Computed values

GaAlInN3 [#25]
functional: HSE06@PBE
calculated largest gap near EF: 2.132 eV
calculated E_gap (HOMO-LUMO): 2.132 eV

CrTaO4 (chromium tantalate) [#65], point defect V_{O}⁰ (next to 2 Cr and 1 Ta), 24-atom supercell
functional: DFT (PBEsol)
N(E) within ~0.4 eV of EF: 0.162 states/eV per atom
spin polarization ratio near the Fermi energy: 49.26 %
net μ_spin per cell: 13.68 μ_B
maximum local spin moment: 3.037 μ_B

Bi2Te2S [#166], two-dimensional crystal, N = 3 layers
functional: r2SCAN+rVV10
ionisation energy: 5.17 eV

Nb4GaSe8 [#216], (001) slab, 5.2 Å thick layer
functional: DFT-LDA
remark: doubtful: it includes the strain energy of another functional's geometry
surface energy: 0.61 J/m²

ordered Hf0.5Zr0.5SiO4 [#8], vanadium atom occupying a Si lattice site (site 2 of 2), doped with 12.5% vanadium
functional: r2SCAN+D3(BJ)
net μ_spin per cell: 1 μ_B
maximum local spin moment: 0.706 μ_B

ordered InAs0.375P0.125Sb0.5 [#156]
functional: PET-OMAD-S (machine-learned potential)
Hill-averaged shear modulus GH: 20.18 GPa
Young's modulus (Voigt–Reuss–Hill average): 52.90 GPa
elastic tensor component C11: 73.70 GPa
elastic tensor component C12: 36.12 GPa
elastic tensor component C13: 27.08 GPa
elastic tensor component C33: 90.70 GPa

zinc blende aluminum antimonide, (110) slab, 10.8 Å thick layer
functional: DFT-LDA
mean nearest-neighbour distance: 2.631 Å
slab thickness d between the centres of the outermost atoms: 9.135 Å
minimum atomic pair distance r_min: 2.611 Å

TaSiC2 [#160]
functional: DFT (PBE)
N(E) within ~0.2 eV of EF: 0.377 states/eV per atom
mean carrier speed at the Fermi energy: 3.772 10⁵ m/s